r2SCAN+rVV10 predicts that a single Ir adatom at a square-microfacet (A-type) step on the Os(0001) surface has a nearest-neighbour distance to Os at the foot of the step of 2.54 Å, a net Bader charge at the bottom of the step of -0.33 e and an unsigned Hirshfeld atomic spin moment at the foot of the step of 0.00 μB.